DD-PBE0 on HSE06 geometries gives an osmium-for-hafnium substitution in m-hafnia (charge -1, spin 1/2, about C1 symmetry, nucleus: Os with 6 O at 2.01 to 2.21 Å, part of the defect and with the most spin) a net spin on the atom (in its Voronoi cell) of 0.815 electrons.